Computed values

| crystal | space group | system | experiment | functional | result |
|---|---|---|---|---|---|
| BaAgTeF | #129 | - | - | r2SCAN | a-axis lattice constant 4.546 angstrom; c-axis lattice parameter 9.706 angstrom |
| Al<sub>2</sub>PSb | #8 | Se<sub>P</sub> defect (site 1 of 3), doped with 11.1% selenium | - | r2SCAN | a-axis lattice constant 13.62 angstrom; unit-cell edge length b 4.142 angstrom; c-axis lattice parameter 11.62 angstrom; ⟨d<sub>NN</sub>⟩ (dopant site, 4-fold coordination) 2.594 angstrom; relative change in volume per atom 0.481 % |
| Si<sub>7</sub>C<sub>4</sub>Ge<sub>3</sub> | #146 | - | - | r2SCAN | a-axis lattice constant 9.053 angstrom; c-axis lattice parameter 8.429 angstrom |
| RhPd<sub>2</sub>Cu<sub>5</sub> | #69 | Ru<sub>Rh</sub> defect, 1/4 substitution | - | r2SCAN | a-axis lattice constant 5.416 angstrom; unit-cell edge length b 5.414 angstrom; c-axis lattice parameter 13.92 angstrom; ⟨d<sub>NN</sub>⟩ (dopant site, 12-fold coordination) 2.605 angstrom; relative change in volume per atom 0.189 % |
| Ta2Si | I4/mcm | Mg substituting for Si, 12.5% Mg | - | r2SCAN | a-axis lattice constant 6.203 angstrom; c-axis lattice parameter 5.068 angstrom; ⟨d<sub>NN</sub>⟩ (dopant site, 10-fold coordination) 2.671 angstrom; relative change in volume per atom 1.501 % |
| InGa<sub>3</sub>Al<sub>2</sub>N<sub>6</sub> | #157 | C<sub>N</sub> defect (next to 1 Al and 3 Ga), 1/18 substitution | - | r2SCAN | a-axis lattice constant 5.574 angstrom; c-axis lattice parameter 5.228 angstrom; ⟨d<sub>NN</sub>⟩ (dopant site, 4-fold coordination) 1.981 angstrom; relative change in volume per atom 0.821 % |
| MnFe<sub>6</sub>Co<sub>7</sub> | #10 | - | - | PBEsol | a-axis lattice constant 2.426 angstrom; unit-cell edge length b 3.954 angstrom; c-axis lattice parameter 15.99 angstrom; lattice parameter β (conventional cell) 93.67 ° |
| TiTaGe | #157 | Nb<sub>Ti</sub> defect, 1/9 substitution | - | r2SCAN | a-axis lattice constant 6.902 angstrom; c-axis lattice parameter 3.572 angstrom; ⟨d<sub>NN</sub>⟩ (dopant site, 12-fold coordination) 2.884 angstrom; relative change in volume per atom 0.607 % |
| alpha-YC<sub>2</sub> | - | P<sub>C</sub> defect, 1/16 substitution | - | r2SCAN | a-axis lattice constant 3.699 angstrom; c-axis lattice parameter 6.298 angstrom; mean nearest-neighbor distance d<sub>NN</sub> of the dopant site 1.699 angstrom; relative change in volume per atom 3.126 % |
| Sr<sub>2</sub>MgZn | #123 | - | - | r2SCAN | a-axis lattice constant 3.937 angstrom; c-axis lattice parameter 8.499 angstrom; ρ<sub>calc</sub> 3.340 g/cm3; mean nearest-neighbour distance 3.436 angstrom; shortest interatomic contact 3.365 angstrom |
| TaVAl<sub>6</sub> | #123 | Zr<sub>Ta</sub> defect, 1/4 substitution | - | r2SCAN | a-axis lattice constant 3.805 angstrom; c-axis lattice parameter 8.425 angstrom; ⟨d<sub>NN</sub>⟩ (dopant site, 12-fold coordination) 2.839 angstrom; relative change in volume per atom 1.347 % |
| BaTa2O6 | P-31m | - | BaTa2O6 (hexagonal, P6/mmm): density = 7.65 g/cm³ (experimental density) | r2SCAN | a-axis lattice constant 5.361 angstrom; c-axis lattice parameter 5.675 angstrom; ρ<sub>calc</sub> 6.998 g/cm3; mean nearest-neighbour distance 2.074 angstrom; shortest interatomic contact 1.992 angstrom |
| Ba5Ta4O15 | P-3m1 | Zr substituting for Ta (3-fold site), 1 in 4 | - | r2SCAN | a-axis lattice constant 5.821 angstrom; c-axis lattice parameter 11.97 angstrom; ⟨d<sub>NN</sub>⟩ (dopant site, 3-fold coordination) 1.988 angstrom; relative change in volume per atom 1.809 % |
| Pt<sub>2</sub>SeS<sub>2</sub>Te | #1 | - | - | r²SCAN+D3(BJ) | a-axis lattice constant 3.735 angstrom; unit-cell edge length b 6.267 angstrom; c-axis lattice parameter 6.253 angstrom; ρ<sub>calc</sub> 9.054 g/cm3; mean nearest-neighbour distance 2.480 angstrom; avg. distance from Se to its 3 NNs 2.488 angstrom |
| Ga<sub>6</sub>AlN<sub>7</sub> | #160 | Ge<sub>Ga</sub> defect (site 5 of 6), doped with 5.56% germanium | - | r2SCAN | a-axis lattice constant 3.175 angstrom; c-axis lattice parameter 54.47 angstrom; ⟨d<sub>NN</sub>⟩ (dopant site, 4-fold coordination) 1.901 angstrom; relative change in volume per atom 0.793 % |
| SiO<sub>2</sub> | #12 | Pd<sub>Si</sub> defect (site 1 of 2), 1/12 substitution | - | r2SCAN | a-axis lattice constant 12.16 angstrom; unit-cell edge length b 8.614 angstrom; c-axis lattice parameter 4.960 angstrom; ⟨d<sub>NN</sub>⟩ (dopant site, 4-fold coordination) 1.921 angstrom; relative change in volume per atom 2.254 % |